| Compound | Space group | Case | Functional | Remark | Result |
|---|---|---|---|---|---|
| Si | - | complex of the C interstitial and the O interstitial, net spin 1 μB at charge +1 and 0 μB at charge 0 | DD-r²SCAN | such values missed their lab check | vertical transition energy for radiative electron capture, initial charge state +1 0.67 eV; vertical photoionization energy for electron emission from charge state 0 0.86 eV; vertical PL energy, valence band hole captured by the defect at q = 0 0.29 eV; E_opt (vertical), hole photoionization to the valence band from charge +1 0.48 eV |
| baddeleyite-type HfO2 | - | Pb-for-Hf substitution, net spin 0 μB at charge 0 and 1 μB at charge -1 | HISS | one charge is never the lowest (negative U); the host also self-traps holes; such values missed their lab check | vertical PL energy, valence band hole captured by the defect at q = -1 2.73 eV; E_opt (vertical), hole photoionization to the valence band from charge 0 5.36 eV |
| 4H-SiC | P63mc | W on Si's site, on the quasi-cubic site of Si, net spin 0 μB at charge +2 and 1 μB at charge +1 | DFT (r2SCAN) | such energies were too low in their lab check | vertical transition energy for radiative electron capture, initial charge state +2 1.55 eV; vertical photoionization energy for electron emission from charge state +1 2.16 eV; vertical PL energy, valence band hole captured by the defect at q = +1 0.45 eV; E_opt (vertical), hole photoionization to the valence band from charge +2 1.06 eV |
| baddeleyite (ZrO2) | - | Os-for-Zr substitution, net spin 1 μB at charge -3 and 0 μB at charge -4, in a metastable form at charge -3 | DD-r²SCAN | one charge is never the lowest (negative U); the host also self-traps holes; such values missed their lab check | vertical PL energy, valence band hole captured by the defect at q = -4 3.67 eV; E_opt (vertical), hole photoionization to the valence band from charge -3 5.51 eV |